Computed values

We ran r2SCAN ΔSCF on an In atom (with a share of the trapped electrons; neighbours O at 2.15, 2.16, 2.27, 2.34 and 2.37 Å; nearest metal Ga at 2.60 Å; 2.34 Å from the defect) at an O vacancy holding one H (charge -1; as H on metal; the missing O was bonded to 1 In, 1 Ga and 2 Zn; nearest metals Ga at 1.9 Å, Zn at 2.1 Å, In at 2.3 Å, Ga at 2.4 Å and Zn at 2.5 Å) in amorphous InGaZnO4 (cooled at 270 K/ps) (remark: not checked against measurements; a learned potential made the glass; metals trap two of the electrons, and in HSE06 such forms are almost never as stable as charge +1; without the cell's charged background, about 0.2 eV higher per unit of positive charge) and found that its In 3d core-level binding energy shift relative to the In average in the defect-free film is -0.72 eV.

We ran HSE06 ΔSCF on r2SCAN geometries on an In atom (neighbours O at 2.03, 2.24, 2.25 and 2.28 Å; H at 1.74 Å; nearest metal Zn at 2.99 Å; 1.74 Å from the defect) at interstitial H (charge -1; as H on metal; nearest metals In at 1.7 Å, Zn at 2.4 Å, Zn at 2.4 Å, Zn at 2.5 Å and In at 2.8 Å) in amorphous InGaZnO_x (In/Ga/Zn molar ratio 3/1/2) (remark: not checked against measurements; a learned potential made the glass; usually not the lowest form at this charge; without the cell's charged background, about 0.2 eV higher per unit of positive charge) and found that its In 3d core-level binding energy shift relative to the In average in the defect-free film is 0.11 eV.

We ran r2SCAN ΔSCF on Ir on In's site in bixbyite In2O3 (space group Ia-3) (charge 0, on the In site with 6 O at 2.18 Å, atom: In with 6 O at 2.14 to 2.22 Å, 3.3 Å from the defect) (remark: such values missed their lab check, which had only other elements) and found that its indium 3d core-electron binding energy minus its value at the same site in the defect-free lattice is -0.14 eV, its In 3d binding energy minus its site-averaged value in the defect-free lattice is -0.13 eV, its In 3d BE shift due to initial-state effects, relative to the same lattice site in the pristine bulk is -0.05 eV and its final-state relaxation contribution to the In 3d BE shift from the perfect-lattice value at the same site is -0.09 eV.